Calculated properties

Mg6S2SeTe3 in P3m1
functional: HSE06
computed VBM–CBM gap: 2.4 eV

monoclinic Gd2AgPtAl8Ge4 in C2/m
functional: HSE06
volume per atom: 20 Å³ per atom

Ga$_2$B$_4$As$_3$Sb$_3$ in P3m1
functional: GW (G0W0@HSE06)
computed E$_g$^dir: 1.121 eV

Cs$_2$CuAuCl$_6$ in I4/mmm
functional: PBEsol
volume per atom: 27 Å³ per atom